1. (0001)-oriented α-Al2O3 with a bare surface, band of the antisymmetric C-H stretch of CH3 bonded to N (mixed with the antisymmetric C-H stretch of CH3 bonded to Si; the higher in wavenumber of 2 such; 2 modes per cell) at the reacting site after the step SiMe2(NMe2)2 → SiMe2(NMe2)* + NMe2*, 1.4 nm² cell: PBEsol (remark: other bonds also changed, which the equation doesn't show; the product may have lower forms) average length of the stretching bonds 1.102 Å
2. α-cristobalite SiO2(101) surface with 4.9 single silanol groups per nm², band of the B-O stretch of OH bonded to B (mixed with the B-O stretch of O bonded to B and Si; one mode per cell) at the reacting site after the step B-O-H* + Hf(NMe2)4 → B-O-Hf(NMe2)3* + HNMe2 (earlier: BCl3 binds at O-H and loses Cl as HCl, then H2O replaces the grafted group's Cl with OH, releasing HCl (twice)), 1.6 nm² cell: r2SCAN+rVV10 (remark: the product may have lower forms) average length of the stretching bonds 1.384 Å, Cartesian force constant of the bonded pair projected onto the bond axis 25.9 eV/Å², participation of the named motion in the band 50 %
3. bare Si(001)-2×1, band of the symmetric Si-Cl stretch of Cl bonded to Si (mixed with the Si-Si stretch of Si bonded to three Cl and Si; the higher in wavenumber of 2 such; one mode per cell) at the reacting site after the step SiHCl3(g) → SiCl3* + H* (at the two atoms of one dimer (bare Si and bare Si)), 2.4 nm² cell: r2SCAN+rVV10 (remark: the product may have lower forms) average length of the stretching bonds 2.055 Å, Cartesian force constant of the bonded pair projected onto the bond axis 13.8 eV/Å², participation of the named motion in the band 43 %
4. amorphous InGaZnO4 with 6.9 OH per nm², band of the antisymmetric C-H stretch of CH3 bonded to Ga (2 modes per cell) at the reacting site after the step O-GaMe2* + H2O → O-GaMe(OH)* + CH4 (earlier: GaMe3 binds at O-H and loses Me as CH4), 1.2 nm² cell: rev-vdW-DF2 (remark: one small patch, and a learned potential made the glass; the product may have lower forms) average length of the stretching bonds 1.099 Å
5. β-Si3N4(0001) with surface densities of 6.0 nm⁻² for NH2 and 6.0 nm⁻² for NH, band of the symmetric N-H stretch of NH2 bonded to Hf (the lower in wavenumber of 2 such; one mode per cell) at the reacting site after the step N-HfCl2(NH2)* + NH3 → N-HfCl(NH2)2* + HCl (earlier: HfCl4 binds at N-H and loses Cl as HCl, then NH3 replaces the grafted group's Cl with NH2, releasing HCl), 1.5 nm² cell: rev-vdW-DF2 (remark: the product may have lower forms) average length of the stretching bonds 1.028 Å
6. clean Ru(0001), band of the C-C stretch of CH bonded to two C and Ru (mixed with the bend of CH bonded to two C and Ru; the 5th highest in wavenumber of 5 such; one mode per cell) at the reacting site after the step RuCp2 → Ru(C5H5)* + C5H5*, 1.0 nm² cell: rev-vdW-DF2 (remark: the product may have lower forms) average length of the stretching bonds 1.473 Å
7. (-111) facet of monoclinic HfO2 hydroxylated to 2.3 terminal and 2.3 bridging OH sites per nm², band of the Hf-O stretch of O bonded to two Hf and Ru (mixed with the antisymmetric Hf-O stretch of O bonded to three Hf and Ru; Ru-O stretch of O bonded to two Hf and Ru; the higher in wavenumber of 2 such; one mode per cell) at the reacting site after the step O-H* + RuCp2 → O-Ru(C5H5)* + CpH, 1.3 nm² cell: r2SCAN+rVV10 (remark: the product may have lower forms) average length of the stretching bonds 2.047 Å, Cartesian force constant of the bonded pair projected onto the bond axis 9.3 eV/Å²
8. clean Mo(110), band of the antisymmetric C-H stretch of CH3 bonded to Mo and Si (2 modes per cell) at the reacting site before the step F* + SiMe3* → SiMe3F (earlier: SiMe3F dissociates at its bond to F), 1.1 nm² cell: rev-vdW-DF2 average length of the stretching bonds 1.102 Å
9. clean Cu(111), band of the antisymmetric N-C stretch of CH3 bonded to N (mixed with the rock of CH3 bonded to N; the lower in wavenumber of 2 such; one mode per cell) at the reacting site after the step SiMe3(NMe2) → SiMe3* + NMe2*, 0.9 nm² cell: PBEsol (remark: the product may have lower forms) average length of the stretching bonds 1.459 Å
10. bare Al(111), band of the symmetric Si-C stretch of CH3 bonded to Si (one mode per cell) at the reacting site before the step SiMe3* → SiMe2* + Me* (earlier: SiMe3(NMe2) dissociates at its bond to NMe2), 1.1 nm² cell: PBEsol average length of the stretching bonds 1.894 Å
11. clean Ag(111), band of the symmetric N-C stretch of CH3 bonded to N (one mode per cell) at the reacting site after the step SiMe3(NMe2) → SiMe3* + NMe2*, 1.2 nm² cell: PBEsol (remark: the product may have lower forms) average length of the stretching bonds 1.453 Å
12. clean Ir(111), band of the antisymmetric Si-F stretch of F bonded to Si (the higher in wavenumber of 2 such; one mode per cell) at the reacting site before the step F* + SiF3* → SiF4 (earlier: SiF4 dissociates at its bond to F), 1.0 nm² cell: rev-vdW-DF2 average length of the stretching bonds 1.600 Å
13. Ge(100)-2×1 saturated with one SH and one H per dimer (SH groups aligned on one side of the row), band of the Mo-O stretch of O bonded to Mo (the lower in wavenumber of 2 such; one mode per cell) at the reacting site after the step S-H* + MoO2Cl2 → S-MoO2Cl* + HCl, 1.3 nm² cell: rev-vdW-DF2 (remark: the product may have lower forms) average length of the stretching bonds 1.724 Å
14. ZrO2(001) (monoclinic, hydroxylated, 7.5 bridging OH/nm²), band of the Hf-Cl stretch of Cl bonded to Hf (2 modes per cell) at the reacting site after the step O-H* + HfCl4 → O-HfCl3* + HCl, 1.1 nm² cell: rev-vdW-DF2 (remark: the product may have lower forms) average length of the stretching bonds 2.401 Å
15. bare InP(110), band of the In-Cl stretch of Cl bonded to In (one mode per cell) at the reacting site after the step HfCl4 → HfCl3* + Cl*, 1.5 nm² cell: r2SCAN+rVV10 (remark: the product may have lower forms) average length of the stretching bonds 2.382 Å
16. diamond(111), with one H on each top C atom, band of the antisymmetric C-H stretch of CH3 bonded to N (the higher in wavenumber of 2 such; 3 modes per cell) at the reacting site after the step C-H* + Hf(NMe2)4 → C-Hf(NMe2)3* + HNMe2, 0.9 nm² cell: PBEsol (remark: the product may have lower forms) average length of the stretching bonds 1.107 Å